crystal & case & method & remark & result \\
\hline
gaseous TaHF⁺ & cation of: fluorohydridotantalum & ωB97M-V//ωB97X-D3(BJ) & - & ground-state 2S + 1 value 3 \\
gaseous Co(SiH3)Cl & - & ωB97M-V//ωB97X-D3(BJ) & - & 2S + 1 of the lowest-energy spin state 4 \\
gaseous WOBr⁻ & anion of: bromooxotungsten & ωB97M-V//ωB97X-D3(BJ) & a ground state's spin is unsure & ground-state 2S + 1 value 3 \\
gaseous MoMe2⁺ & cation of: dimethylmolybdenum & ωB97M-V//ωB97X-D3(BJ) & - & ground-state 2S + 1 value 4 \\
gaseous TiCpMe & name: (cyclopentadienyl)(methyl)titanium & ωB97M-V//ωB97X-D3(BJ) & - & ground-state 2S + 1 value 3 \\
gaseous WOI2⁻ & anion of: diiodooxotungsten & ωB97M-V//ωB97X-D3(BJ) & - & ground-state 2S + 1 value 2 \\
gaseous WHCl4 & - & ωB97M-V//PBE0-D3(BJ) & - & spin multiplicity of the lowest-energy spin state 2 \\
gaseous Ru(dmpd)2 & dmpd: 2,4-dimethylpentadienyl & ωB97M-V//PBE0-D3(BJ) & - & spin multiplicity of the lowest-energy spin state 1 \\
gaseous RhBr(CO)2⁺ & cation of: bromodicarbonylrhodium & ωB97M-V//ωB97X-D3(BJ) & - & ground-state 2S + 1 value 2 \\
gaseous NbO⁺ & cation of: niobium monoxide & ωB97M-V//ωB97X-D3(BJ) & - & ground-state 2S + 1 value 3 \\
gaseous Co(iPr-amd)2 & iPr-amd: N,N'-diisopropylacetamidinato & ωB97M-V//PBE0-D3(BJ) & - & spin multiplicity of the lowest-energy spin state 4 \\
gaseous Ti(CH3NCH2)(N(CH3)2)2Cp & - & ωB97M-V//ωB97X-D3(BJ) & - & 2S + 1 of the lowest-energy spin state 2 \\